Sc₂O₃ glass, one Kr atom, at one cell's bottleneck, in a ring of 5 Sc and 5 O atoms, centred 0.7 Å from the nearest atom of the undisturbed glass, closest contact Kr to Sc 2.52 Å
functional: r2SCAN on r2SCAN+rVV10 geometries
remark: not checked against measurements; a learned potential made the glass; bonds of the glass change; counted from a lower form of the glass; one of the path's saddles is unconfirmed, so the barrier may be too low; a lower path may be missing
percolation barrier for permeation through the glass, measured from the free gas: 6.87 eV
diffusion barrier (highest point on the lowest-barrier path through the glass, relative to the lowest-energy site): 4.26 eV

Ga₂O₃ glass, one N2 molecule, at one cell's bottleneck, in a ring of 6 Ga and 6 O atoms, centred 1.78 Å from the nearest atom of the undisturbed glass, closest contact N to O 2.30 Å
functional: rev-vdW-DF2 on r2SCAN+rVV10 geometries
remark: not checked against measurements; a learned potential made the glass; bonds of the glass change; for the intact gas, which may also react with the glass; one of the path's saddles is unconfirmed, so the barrier may be too low; a lower path may be missing
percolation barrier for permeation through the glass, measured from the free gas: 3.77 eV
diffusion barrier (highest point on the lowest-barrier path through the glass, relative to the lowest-energy site): 3.42 eV

InGaZnO₄ glass, one Kr atom, at one cell's bottleneck, in a ring of 3 In, 3 Zn and 6 O atoms, centred 2.04 Å from the nearest atom of the undisturbed glass, closest contact Kr to O 2.64 Å
functional: rev-vdW-DF2 on r2SCAN+rVV10 geometries
remark: not checked against measurements; a learned potential made the glass; bonds of the glass change; a lower path may be missing
percolation barrier for permeation through the glass, measured from the free gas: 4.98 eV
diffusion barrier (highest point on the lowest-barrier path through the glass, relative to the lowest-energy site): 3.06 eV

densified amorphous SiO2, one NO molecule, at one cell's bottleneck, in a ring of 10 Si and 10 O atoms, centred 2.04 Å from the nearest atom of the undisturbed glass, closest contact N to O 2.23 Å
functional: rev-vdW-DF2 on r2SCAN+rVV10 geometries
remark: not checked against measurements; the glass is a bond-switching model; the search can miss sites where the gas takes an electron or reacts
percolation barrier for permeation through the glass, measured from the free gas: 1.62 eV
diffusion barrier (highest point on the lowest-barrier path through the glass, relative to the lowest-energy site): 1.71 eV

borosilicate glass with an atomic ratio B:Si = 4:15 (modeled as Si₃₀B₈O₇₂), one NH3 molecule, at one cell's bottleneck, in a ring of 7 Si and 7 O atoms, centred 1.85 Å from the nearest atom of the undisturbed glass, closest contact H to O 2.01 Å
functional: r2SCAN on r2SCAN+rVV10 geometries
remark: not checked against measurements; the glass is a bond-switching model; a lower path may be missing
percolation barrier for permeation through the glass, measured from the free gas: 0.78 eV
diffusion barrier (highest point on the lowest-barrier path through the glass, relative to the lowest-energy site): 1.61 eV

MgSiO₃ glass, one triplet O2 molecule, at one cell's bottleneck, in a ring of 3 Mg, 2 Si and 5 O atoms, centred 1.54 Å from the nearest atom of the undisturbed glass, closest contact O to Mg 1.97 Å
functional: r2SCAN on r2SCAN+rVV10 geometries
remark: not checked against measurements; a learned potential made the glass; bonds of the glass change; the search can miss sites where the gas takes an electron or reacts; the gas is partly an ion, which semilocal DFT favours; a lower path may be missing
percolation barrier for permeation through the glass, measured from the free gas: 3.24 eV
diffusion barrier (highest point on the lowest-barrier path through the glass, relative to the lowest-energy site): 2.96 eV

SnO₂ glass, one He atom, at one cell's bottleneck, in a ring of 4 Sn and 4 O atoms, centred 1.56 Å from the nearest atom of the undisturbed glass, closest contacts He to O 1.96 Å and He to O 2.04 Å
functional: rev-vdW-DF2 on r2SCAN+rVV10 geometries
remark: not checked against measurements; a learned potential made the glass
percolation barrier for permeation through the glass, measured from the free gas: 1.84 eV
diffusion barrier (highest point on the lowest-barrier path through the glass, relative to the lowest-energy site): 1.51 eV

In₂O₃ glass, one H2 molecule, at one cell's bottleneck, in a ring of 4 In and 4 O atoms, centred 1.42 Å from the nearest atom of the undisturbed glass, closest contact H to O 1.79 Å
functional: r2SCAN on r2SCAN+rVV10 geometries
remark: not checked against measurements; a learned potential made the glass; for the intact gas, which may also react with the glass
percolation barrier for permeation through the glass, measured from the free gas: 2.04 eV
diffusion barrier (highest point on the lowest-barrier path through the glass, relative to the lowest-energy site): 1.93 eV

Y₂O₃ glass, one H2 molecule, at one cell's bottleneck, in a ring of 5 Y and 5 O atoms, centred 1.3 Å from the nearest atom of the undisturbed glass, closest contact H to O 1.81 Å
functional: PBE0-D3(BJ) on r2SCAN+rVV10 geometries
remark: not checked against measurements; a learned potential made the glass; bonds of the glass change; for the intact gas, which may also react with the glass
percolation barrier for permeation through the glass, measured from the free gas: 1.35 eV
diffusion barrier (highest point on the lowest-barrier path through the glass, relative to the lowest-energy site): 1.47 eV

amorphous HfAl2O5, one Ne atom, at one cell's bottleneck, in a ring of 2 Al, 2 Hf and 4 O atoms, centred 1.65 Å from the nearest atom of the undisturbed glass, closest contact Ne to Al 2.11 Å
functional: r2SCAN on r2SCAN+rVV10 geometries
remark: not checked against measurements; a learned potential made the glass; bonds of the glass change
percolation barrier for permeation through the glass, measured from the free gas: 2.99 eV
diffusion barrier (highest point on the lowest-barrier path through the glass, relative to the lowest-energy site): 2.36 eV

amorphous Ta3N5, one H2 molecule, at one cell's bottleneck, in a ring of 4 Ta and 4 N atoms, centred 1.98 Å from the nearest atom of the undisturbed glass, closest contact H to N 1.89 Å
functional: rev-vdW-DF2 on r2SCAN+rVV10 geometries
remark: not checked against measurements; a learned potential made the glass; for the intact gas, which may also react with the glass
percolation barrier for permeation through the glass, measured from the free gas: 2.03 eV
diffusion barrier (highest point on the lowest-barrier path through the glass, relative to the lowest-energy site): 1.88 eV

hydrogenated amorphous silicon carbide (SiC:H) with 42% H (modelled as Si40C44H60), one NO molecule, at one cell's bottleneck, centred 1.84 Å from the nearest atom of the undisturbed glass, closest contact N to H 1.84 Å
functional: PBE0-D3(BJ) on r2SCAN+rVV10 geometries
remark: not checked against measurements; the glass is a bond-switching model; the search can miss sites where the gas takes an electron or reacts; for the intact gas, which may also react with the glass
percolation barrier for permeation through the glass, measured from the free gas: 1.40 eV
diffusion barrier (highest point on the lowest-barrier path through the glass, relative to the lowest-energy site): 1.71 eV